Q: What does r2SCAN give for an In atom (bonded to 5 O; 2.99 Å from the defect) at an O vacancy (charge +2; the missing O was bonded to 1 In, 1 Ga and 2 Zn; nearest metals Zn at 1.9 Å, Ga at 2.1 Å, Zn at 2.5 Å, In at 3.0 Å and Ga at 3.1 Å) in non-crystalline InGaZnO4 (remark: such values missed their lab check, which had only other elements; a learned potential made the glass)?
A: The QCC C_Q for In-115 is -145 MHz and the asymmetry η_Q of the quadrupole coupling tensor is 0.89.

Q: What does HSE06 on r²SCAN geometries give for an In atom (bonded to 5 O; 3.95 Å from the defect) at an O vacancy holding one H (charge -1; as H on metal; the missing O was bonded to 3 Ga; nearest metals Ga at 2.1 Å, Ga at 2.2 Å, Ga at 2.3 Å, Ga at 3.1 Å and Ga at 3.7 Å) in amorphous InGaO_x (In/Ga = 1/5) (remark: such values missed their lab check, which had only other elements; a learned potential made the glass; metals trap two of the electrons, and in HSE06 such forms are almost never as stable as charge +1; includes a lasting rearrangement of the glass)?
A: The QCC C_Q for In-115 is -207 MHz.